DFT results

At the r2SCAN on HSE06 geometries level, a Tc_Si center in 4H-SiC (4H polytype, charge +1, spin 1, on the quasi-cubic site of Si, about C3v symmetry, nucleus: Tc with 4 C at 1.97 to 1.99 Å, part of the defect and with the most spin) shows a spin density integrated over the atom's Voronoi cell of 1.496 electrons. According to DD-PBE0 on HSE06 geometries, C on O's site next to Ta on Hf's site in monoclinic HfO2 (space group P21/c) (charge 0, spin 1/2, on the O site with 4 Hf at a mean 2.20 Å, about C1 symmetry, nucleus: Hf with 6 O at 2.03 to 2.25 Å and 1 C at 2.34 Å, 2.34 Å from the atom with the most spin) (remark: this charge is never the stable one) has a spin density integrated over the atom's Voronoi cell of 0.073 electrons.